Calculated properties

At the r2SCAN level, an In atom (bonded to 5 O; 3.27 Å from the defect) at an O vacancy (charge 0; the missing O was bonded to 2 In and 2 Ga; nearest metals Ga at 1.7 Å, In at 1.8 Å, In at 2.4 Å, Ga at 2.5 Å and In at 3.3 Å) in a-InGaZnO4 at a low density of 5.53 g/cm³ (remark: such values missed their lab check, which had only other elements; a learned potential made the glass; the sign means little, as η is near 1) shows a quadrupole coupling C_Q of ¹¹⁵In of 149 MHz and a field-gradient asymmetry η of 0.99.